DFT results

Li2RhGa [F-43m], +2.4% biaxial strain in the (001) plane / DFT-PBEsol (remark: without LO-TO splitting) / highest Γ-point phonon frequency: 435 cm-1
TiNiCu2 [P4/nmm] / EAM (force field) (remark: doubtful: it relaxed to a cell whose proportions differ from the given one's by over 8%; without LO-TO splitting) / highest Γ-point phonon frequency: 262 cm-1
Na2CuPS4 [I-42m] / MACE-MPA-0 (machine-learned potential) (remark: without LO-TO splitting) / highest Γ-point phonon frequency: 444 cm-1
4H-germanium [P63/mmc], +1.5% shear deformation between [0001] and [11-20] / MACE-MPA-0 (machine-learned potential) (remark: without LO-TO splitting) / highest Γ-point phonon frequency: 275 cm-1; vs measured: unstrained Ge (diamond, Fd-3m): highest zone-centre phonon = 300.7 cm⁻¹ (single crystal, 298 K, Raman scattering)
scandium vanadium antimonide ScVSb [I4/mmm] / PET-MAD-S 1.6 (machine-learned potential) (remark: without LO-TO splitting) / highest Γ-point phonon frequency: 265 cm-1
NbMnNiAl intermetallic [F-43m] / DFT-HSE06 (remark: doubtful: a missing or small moment may come from starting with too little spin, or none; without LO-TO splitting) / highest Γ-point phonon frequency: 322 cm-1
Na2CdGeSe2Te2 [Fmm2] / SevenNet-0 (machine-learned potential) (remark: without LO-TO splitting) / highest Γ-point phonon frequency: 238 cm-1
Y3Pd2Zn4 intermetallic [C2/m] / PET-OMAD-S (machine-learned potential) (remark: without LO-TO splitting) / highest Γ-point phonon frequency: 214 cm-1
Ti5Pt4Al intermetallic [P4/mmm] / MACE-MPA-0 (machine-learned potential) (remark: without LO-TO splitting) / highest Γ-point phonon frequency: 313 cm-1
Zr5Se4 [I4/m] / DFT-PBEsol (remark: without LO-TO splitting) / highest Γ-point phonon frequency: 237 cm-1
Zn5S2Se2Te [P-1] / PET-OMAD-S (machine-learned potential) (remark: without LO-TO splitting) / highest Γ-point phonon frequency: 263 cm-1
CaIr2Al7 [I4/mmm] / DFT-PBEsol (remark: without LO-TO splitting) / highest Γ-point phonon frequency: 367 cm-1